SrMgTi2N4 in P4mm was studied in TASK, where its computed min. direct gap equals 1.497 eV.

Ge2S3Se in Pm (-1% biaxial strain in the (100) plane) was studied in B1WC, where its computed min. direct gap equals 1.095 eV.

rhombohedral SrBi2ZrO6 in R3, No. 146 (at 4 GPa) was studied in DFT-PBEsol, where its computed min. direct gap equals 3.099 eV.

Within hybrid DFT (HSE06), rhombohedral Al3B2N5 in R3m, No. 160 is found to have a computed min. direct gap of 5.347 eV.

Within PBE0+SOC, orthorhombic Mg2Zn2S3Te in Amm2, No. 38 (under uniaxial strain of -3.6% in the [010] direction, other dimensions fixed) is found to have a computed min. direct gap of 2.702 eV, an E_strain of 9.990 meV atom⁻¹ and an applied uniaxial stress (σ > 0 for tension) of -3.852 GPa.

orthorhombic CsNbS3 in Amm2, No. 38 was studied in optB88-vdW, where its computed min. direct gap equals 1.677 eV.

trigonal La2O2Se in P-3m1, No. 164 (at 2 GPa) was studied in hybrid DFT (HSE06), where its computed min. direct gap equals 3.698 eV.

Within DD-RSH-CAM, monoclinic Ag2PbCl4 in C2/m, No. 12 is found to have a computed min. direct gap of 5.298 eV.

rhombohedral ordered Ga0.5Al0.5N in R-3m, No. 166 (+0.8% axial strain in the [11-20] direction) was studied in hybrid DFT (HSE06), where its computed min. direct gap equals 4.165 eV.

orthorhombic Cd3Zn2STe4 in Imm2, No. 44 was studied in PBEsol0, where its computed min. direct gap equals 2.068 eV.

hexagonal CaCdNH in P63mc, No. 186 was studied in evGW0@PBEsol, where its computed min. direct gap equals 2.160 eV.

Experimentally, unstrained MgTe (β, wurtzite, P63mc) has a band gap of 3.49 eV (direct). wurtzite MgTe in P63mc (-2% uniaxial strain along [11-20]) was studied in BLYP, where its computed min. direct gap equals 2.233 eV.